First-principles data

1. monoclinic ScAlN2 in C2/m, +3% shear strain between [010] and [100]: DFT-LDA electron effective mass 0.33 m_e
2. rhombohedral Al4As3Sb in R3m: mBJ electron effective mass 0.37 m_e